amorphous In-Zn oxide (In:Zn = 2:1), random atom, defect-free by r2SCAN ΔSCF (remark: not checked against measurements; a learned potential made the glass) → average In 3d binding energy shift of 16 sites with respect to the In average in the defect-free film -0.06 eV, In 3d core-level shift (CLS) from the mean In 3d BE of the defect-free film, minimum across 16 sites -0.41 eV, XPS binding-energy shift of In 3d from the indium average in the defect-free film (highest value among 16 sites) 0.58 eV, 1σ spread of the In 3d core-level binding-energy shift over 16 sites 0.27 eV, site-averaged In 3d CLS in 5-fold oxygen coordination (3 sites, site BE minus mean In BE in the defect-free film) 0.11 eV, site-averaged In 3d CLS in 6-fold oxygen coordination (12 sites, site BE minus mean In BE in the defect-free film) -0.15 eV
amorphous Al2O3 film on amorphous InGaZnO4, added In atom (bonded to 4 O at 2.00 to 2.20 Å; 1.4 Å into the amorphous Al2O3 from the interface) at In on Al's site (charge 0; 1.4 Å into the amorphous Al2O3 from the interface) in a stack by HSE06 ΔSCF (remark: atoms' shifts narrowly missed their lab check; one small model of the interface; includes a wider rearrangement of the stack; atoms move off their sites; the band offset between the layers probably has the wrong sign) → In 3d chemical shift from the average binding energy in the bulk-like region of the amorphous InGaZnO4 in the absence of the defect 0.54 eV
amorphous ternary oxide containing indium and gallium in a mole ratio of 2 to 1, In atom (neighbours O at 2.05, 2.11, 2.18, 2.20, 2.26 and 2.58 Å; nearest metal Ga at 3.11 Å; 2.55 Å from the defect) at interstitial H (charge +1; as a hydroxyl; nearest metals In at 2.5 Å, In at 2.6 Å, Ga at 2.6 Å, In at 3.0 Å and In at 3.3 Å) by LAK ΔSCF on r2SCAN geometries (remark: not checked against measurements; a learned potential made the glass; without the cell's charged background, about 0.2 eV higher per unit of positive charge) → In 3d BE shift vs. mean In BE of the defect-free film 0.25 eV
amorphous ternary oxide containing indium and zinc in a mole ratio of 1 to 3, In atom (with a share of the trapped electrons; neighbours O at 2.15, 2.18, 2.33 and 2.50 Å; H at 2.40 Å; nearest metal Zn at 2.94 Å; 1.75 Å from the defect) at an O vacancy holding one H (charge -1; as H on metal; the missing O was bonded to 1 In and 3 Zn; nearest metals In at 1.7 Å, Zn at 1.9 Å, Zn at 2.0 Å, Zn at 2.2 Å and Zn at 3.1 Å) by LAK ΔSCF on r2SCAN geometries (remark: not checked against measurements; a learned potential made the glass; it may ionize in a larger cell; metals trap two of the electrons, and in HSE06 such forms are almost never as stable as charge +1; without the cell's charged background, about 0.2 eV higher per unit of positive charge) → In 3d BE shift vs. mean In BE of the defect-free film -0.52 eV
InGaZnO4 with an amorphous structure, In atom (with a share of the trapped electrons; neighbours O at 2.17, 2.18, 2.23 and 2.28 Å; nearest metal In at 2.90 Å; 1.86 Å from the defect) at an O vacancy holding one H (charge -1; as H on metal; the missing O was bonded to 2 In and 1 Zn; nearest metals In at 1.8 Å, In at 1.9 Å, Zn at 2.2 Å, Ga at 2.8 Å and Ga at 3.0 Å) by LAK ΔSCF on r2SCAN geometries (remark: not checked against measurements; a learned potential made the glass; the structure isn't a minimum in HSE06; it may ionize in a larger cell; metals trap two of the electrons, and in HSE06 such forms are almost never as stable as charge +1; without the cell's charged background, about 0.2 eV higher per unit of positive charge) → In 3d BE shift vs. mean In BE of the defect-free film -0.42 eV
a-InGaZnO (In:Ga:Zn = 3:1:2), nearest metal to an H on metal at interstitial H (charge -1) by LAK ΔSCF on r2SCAN geometries (remark: not checked against measurements; a learned potential made the glass; without the cell's charged background, about 0.2 eV higher per unit of positive charge; some sites include a lasting rearrangement of the glass; most sites probably have a lower form) → mean shift in In 3d core-electron binding energy (ΔCEBE) across 10 sites where the atom is indium, measured from that element's average in the defect-free film -0.08 eV, lowest In 3d chemical shift from the mean indium binding energy in the defect-free film (10 sites where the atom is indium) -0.46 eV, highest indium 3d binding-energy shift among the 10 sites occupied by indium, with that element's mean in the defect-free film taken as zero 0.21 eV, In 3d core-level shift (CLS) from the mean In 3d binding energy of the defect-free film, averaged over the 4 sites with 4 O and 1 H nearest neighbours 0.00 eV, In 3d core-level shift (CLS) from the mean In 3d binding energy of the defect-free film, averaged over the 6 sites with 5 O and 1 H nearest neighbours -0.14 eV
a-InGaZnO (In:Ga:Zn = 1:4:1), In atom (with a share of the trapped electrons; neighbours O at 2.11, 2.17, 2.24, 2.46 and 2.46 Å; nearest metal Ga at 2.56 Å; 2.75 Å from the defect) at interstitial H (charge -1; as a hydroxyl; nearest metals In at 2.4 Å, Ga at 2.5 Å, Ga at 2.7 Å, In at 2.8 Å and In at 2.8 Å) by r2SCAN ΔSCF (remark: not checked against measurements; a learned potential made the glass; metals trap two of the electrons, and in HSE06 such forms are almost never as stable as charge +1; includes a lasting rearrangement of the glass; without the cell's charged background, about 0.2 eV higher per unit of positive charge) → In 3d BE shift vs. mean In BE of the defect-free film -0.40 eV
a-InGaZnO (In:Ga:Zn = 2:1:3), In atom (with a share of the trapped electrons; neighbours O at 2.10, 2.15, 2.22 and 2.37 Å; nearest metal Zn at 2.77 Å; 1.71 Å from the defect) at an O vacancy (charge 0; the missing O was bonded to 2 In, 1 Ga and 1 Zn; nearest metals In at 1.7 Å, Zn at 1.9 Å, Ga at 2.1 Å, In at 2.7 Å and Zn at 3.7 Å) by HSE06 ΔSCF on r2SCAN geometries (remark: not checked against measurements; a learned potential made the glass) → In 3d BE shift vs. mean In BE of the defect-free film -0.47 eV
amorphous ternary oxide containing indium and gallium in a mole ratio of 1 to 5, In atom (with a share of the trapped electrons; neighbours O at 2.09, 2.20 and 2.21 Å; nearest metal In at 2.80 Å; 2.71 Å from the defect) at interstitial H (charge -1; as a hydroxyl; nearest metals Ga at 2.3 Å, Ga at 2.6 Å, In at 2.7 Å, Ga at 2.8 Å and Ga at 3.1 Å) by HSE06 ΔSCF on r2SCAN geometries (remark: not checked against measurements; a learned potential made the glass; metals trap two of the electrons, and in HSE06 such forms are almost never as stable as charge +1; without the cell's charged background, about 0.2 eV higher per unit of positive charge) → In 3d BE shift vs. mean In BE of the defect-free film -0.64 eV
amorphous HfO2 film on amorphous InGaZn4O7, In atom (bonded to 1 H at 1.80 Å and 4 O at 2.11 to 2.17 Å; bonded to the added H; 1.8 Å into the amorphous InGaZn4O7 from the interface) at an O vacancy with added 2 H (charge +2; 1.4 Å into the amorphous InGaZn4O7 from the interface) in a stack by PBEsol ΔSCF on HSE06 geometries (remark: atoms' shifts narrowly missed their lab check; one small model of the interface; includes a wider rearrangement of the stack; atoms move off their sites) → In 3d core-level shift relative to the same atom in the defect-free structure 0.01 eV, initial-state component of the In 3d CLS vs. the same atom in the defect-free cell 0.15 eV, contribution of final-state screening to the indium 3d XPS shift compared with the same atom without the defect -0.14 eV
a-InGaZnO (In:Ga:Zn = 5:1:6), In atom (with a share of the trapped electrons; neighbours O at 2.08, 2.16 and 2.55 Å; nearest metal Zn at 2.50 Å; 3.32 Å from the defect) at an O vacancy holding one H (charge -1; as H on metal; the missing O was bonded to 3 In and 1 Zn; nearest metals Zn at 1.7 Å, In at 1.9 Å, In at 2.7 Å, Zn at 3.1 Å and In at 3.2 Å) by r2SCAN ΔSCF (remark: not checked against measurements; a learned potential made the glass; metals trap two of the electrons, and in HSE06 such forms are almost never as stable as charge +1; without the cell's charged background, about 0.2 eV higher per unit of positive charge) → In 3d BE shift vs. mean In BE of the defect-free film 0.00 eV
amorphous ternary oxide containing indium and gallium in a mole ratio of 1 to 2, In atom (neighbours O at 2.08, 2.10, 2.14, 2.14 and 2.45 Å; nearest metal Ga at 2.99 Å; 2.11 Å from the defect) at an O vacancy (charge +2; the missing O was bonded to 2 In and 1 Ga; nearest metals In at 2.1 Å, Ga at 2.2 Å, In at 2.5 Å, In at 2.9 Å and In at 3.1 Å) by r2SCAN ΔSCF (remark: not checked against measurements; a learned potential made the glass; includes a lasting rearrangement of the glass; without the cell's charged background, about 0.2 eV higher per unit of positive charge) → In 3d BE shift vs. mean In BE of the defect-free film 0.58 eV
amorphous ternary oxide containing indium and gallium in a mole ratio of 3 to 1, In atom (with a share of the trapped electrons; neighbours O at 2.24, 2.25, 2.30 and 2.33 Å; nearest metal In at 3.01 Å; 1.65 Å from the defect) at an O vacancy (charge 0; the missing O was bonded to 3 In and 1 Ga; nearest metals In at 1.7 Å, In at 2.0 Å, Ga at 2.4 Å, In at 2.7 Å and In at 3.6 Å) by r2SCAN ΔSCF (remark: not checked against measurements; a learned potential made the glass) → In 3d BE shift vs. mean In BE of the defect-free film -0.08 eV
a-InGaZnO (In:Ga:Zn = 1:1:4), In atom (neighbours O at 2.08, 2.08, 2.10, 2.22 and 2.38 Å; nearest metal Zn at 3.00 Å; 2.56 Å from the defect) at an O vacancy (charge +2; the missing O was bonded to 1 In, 1 Ga and 2 Zn; nearest metals Zn at 2.1 Å, Zn at 2.3 Å, Ga at 2.3 Å, In at 2.6 Å and Ga at 2.9 Å) by r2SCAN ΔSCF (remark: not checked against measurements; a learned potential made the glass; without the cell's charged background, about 0.2 eV higher per unit of positive charge) → In 3d BE shift vs. mean In BE of the defect-free film 0.58 eV
wurtzite GaN [P63mc], In on Ga's site next to interstitial H, charge -1, atom: In with 1 H at 1.93 Å and 4 N at 2.14 to 2.15 Å, part of the defect by HSE06 ΔSCF on r2SCAN geometries (remark: such values missed their lab check, which had only other elements) → ΔEB(In 3d) relative to In_Ga (q = 0) -0.80 eV
amorphous ternary oxide containing indium and zinc in a mole ratio of 5 to 1, In atom (neighbours O at 2.06, 2.18 and 2.18 Å; H at 1.71 Å; nearest metal In at 3.39 Å; 1.71 Å from the defect) at interstitial H (charge -1; as H on metal; nearest metals In at 1.7 Å, In at 2.5 Å, In at 3.1 Å, In at 3.3 Å and In at 3.4 Å) by LAK ΔSCF on r2SCAN geometries (remark: not checked against measurements; a learned potential made the glass; usually not the lowest form at this charge; includes a lasting rearrangement of the glass; without the cell's charged background, about 0.2 eV higher per unit of positive charge) → In 3d BE shift vs. mean In BE of the defect-free film -0.06 eV